With r2SCAN+rVV10, we obtain for one He atom in Na2Si2O5 in non-crystalline form (site of lowest insertion energy in one supercell, nearest atom of the unperturbed glass 2.71 Å from its center, tightest contact He–Na 2.72 Å, thermal motion neglected) (remark: a learned potential made the glass) a He Bader charge of -0.02 e, a maximum displacement d_max of any glass atom of 0.01 Å and a glass deformation energy E_def of 0.00 eV.
With r2SCAN+rVV10, we obtain for one He atom in MgAl2O4 in non-crystalline form (site of lowest insertion energy in one supercell, nearest atom of the unperturbed glass 2.5 Å from its center, tightest contact He–Mg 2.51 Å, thermal motion neglected) (remark: a learned potential made the glass) a He Bader charge of -0.03 e, a maximum displacement d_max of any glass atom of 0.02 Å and a glass deformation energy E_def of 0.00 eV.